crystal; symmetry; system; functional; remark; result
bare Si(100), with buckled dimers (p(2×2)); -; "band of the Hf-N stretch of N bonded to two C and Hf (mixed with the rock of CH3 bonded to C; skeletal bend at N bonded to two C and Hf; 2 modes per cell) at the reacting site after the step Hf(NEtMe)4 → Hf(NEtMe)3* + NEtMe*, 1.2 nm² cell"; r2SCAN+rVV10; the product may have lower forms; "harmonic wavenumber (intensity-weighted mean) 581 cm-1; harmonic wavenumber with D in place of H 505 cm-1"
alpha-quartz SiO2; P3221, #154; C–C defect pair (C_Si–C_Si), charge +1, C1 symmetry, local vibrational mode: the highest of 5, mainly a stretch of O-C; r2SCAN; its lab check passed, but had no case like this; "harmonic wavenumber 1771 cm-1; harmonic wavenumber (¹³C in place of ¹²C at both of the defect's C) 1726 cm-1; harmonic wavenumber (¹⁸O in place of ¹⁶O at an O 1.20 Å from the defect's C) 1738 cm-1"
β-Si3N4(0001) with 6.0 NH2 and 6.0 NH per nm²; -; "loss peak (mostly the twist of NH2 bonded to two Si) in the infrared difference spectrum (after less before, reacting groups only, field normal to the surface, 20 cm-1 line width) of the step N-MoCl4* + NH3 → N-MoCl3(NH2)* + HCl (earlier: MoCl5 binds at N-H and loses Cl as HCl; one surface proton had also moved), 1.5 nm² cell"; r2SCAN+rVV10; "such values missed their lab check in r2SCAN+rVV10; the product may have lower forms"; harmonic wavenumber 1137 cm-1
ordered Hf0.5Zr0.5O2; Pc, #7; Ti–H defect pair (Ti_Hf–H_i), polar orthorhombic phase, Hf and Zr in alternate (001) planes, charge +1, C1 symmetry, local vibrational mode: the 2nd highest of 2, a bend or wag of H across its bond to O; HSE06 at r2SCAN's lattice; -; harmonic wavenumber 954 cm-1
gaseous OsF2; -; name: osmium difluoride; ωB97X-D3(BJ); -; "harmonic wavenumber (mode 1 of 4 in ascending order) 151 cm-1; harmonic wavenumber (mode 2 of 4 in ascending order) 152 cm-1; harmonic wavenumber (mode 3 of 4 in ascending order) 656 cm-1; harmonic wavenumber (mode 4 of 4 in ascending order) 662 cm-1"
2H-WSe2; P63/mmc, #194; P–vacancy defect pair (P_Se–V_Se), 2H polytype, at the measured lattice, charge 0, C3v symmetry, local vibrational mode: the highest of 2; RPBE; -; harmonic wavenumber 380 cm-1
gaseous WSF⁺; -; triplet, cation of: fluorosulfidotungsten; ωB97X-D3(BJ); -; "harmonic wavenumber (mode 1 of 3 in ascending order) 196 cm-1; harmonic wavenumber (mode 2 of 3 in ascending order) 640 cm-1; harmonic wavenumber (mode 3 of 3 in ascending order) 753 cm-1"
hydroxylated monoclinic HfO2(-111), with 2.3 terminal OH and 2.3 bridging OH per nm²; -; band of the O-H stretch of hydrogen-bonded OH bonded to two Hf (one mode per cell) at the reacting site before the step Mo(CO)6 → Mo(CO)5* + CO, 1.3 nm² cell; r2SCAN+rVV10; such values missed their lab check in r2SCAN+rVV10; "harmonic wavenumber 3112 cm-1; harmonic wavenumber with D in place of H 2270 cm-1"
wurtzite GaN; -; Ge–H defect pair (Ge_Ga–H_i), charge 0, Cs symmetry, local vibrational mode: the 2nd highest of 3; RPBE at r2SCAN's lattice; -; harmonic wavenumber 1357 cm-1
H-passivated Si0.5Ge0.5(100)-2×1 surface with one H atom per dimer atom; -; "band of the bend of SiH bonded to two Ge and Si (mixed with the bend of SiH bonded to three Ge; 5 modes per cell), 1.2 nm² cell"; r2SCAN+rVV10; one random arrangement of the alloy; "harmonic wavenumber (intensity-weighted mean) 617 cm-1; harmonic wavenumber with D in place of H 458 cm-1"
InGaZnO4; P2/m; Si on Ga's site next to a vacancy of In, Ga and Zn ordered in rows, charge -2, C1 symmetry, local vibrational mode: the 3rd highest of 4; PBEsol at r2SCAN's lattice; its lab check passed, but had no case like this; harmonic wavenumber 799 cm-1
α-Al2O3; R-3c; Ga on Al's site next to interstitial H, charge -1, C3 symmetry, local vibrational mode: the 2nd highest of 2, a bend or wag of H across its bonds to Ga and Al, 2-fold degenerate; PBEsol at r2SCAN's lattice; -; harmonic wavenumber 1228 cm-1
4H-SiC; P63mc; C on Si's site next to O on C's site, 4H polytype, charge +2, Cs symmetry, local vibrational mode: the 2nd highest of 2; r2SCAN; may lie within the host's longitudinal optical band; "harmonic wavenumber 1010 cm-1; harmonic wavenumber (¹³C in place of ¹²C at the defect's C) 990 cm-1"
gaseous AsOCl⁻; -; doublet, anion of: chlorooxoarsenic; ωB97X-D3(BJ); -; "harmonic wavenumber (mode 1 of 3 in ascending order) 198 cm-1; harmonic wavenumber (mode 2 of 3 in ascending order) 283 cm-1; harmonic wavenumber (mode 3 of 3 in ascending order) 939 cm-1"
α-BeO; -; H interstitial defect, charge +1, C3v symmetry, local vibrational mode: the only one, mainly a stretch of O-H; r2SCAN; -; "harmonic wavenumber 3873 cm-1; harmonic wavenumber (D in place of the defect's H) 2810 cm-1; harmonic wavenumber (¹⁸O in place of ¹⁶O at an O 0.96 Å from the defect's H) 3862 cm-1"
gaseous OsS3; -; name: osmium trisulfide; ωB97X-D3(BJ); -; "harmonic wavenumber (mode 1 of 6 in ascending order) 102 cm-1; harmonic wavenumber (mode 2 of 6 in ascending order) 172 cm-1; harmonic wavenumber (mode 3 of 6 in ascending order) 172 cm-1; harmonic wavenumber (mode 4 of 6 in ascending order) 591 cm-1; harmonic wavenumber (mode 5 of 6 in ascending order) 600 cm-1; harmonic wavenumber (mode 6 of 6 in ascending order) 600 cm-1"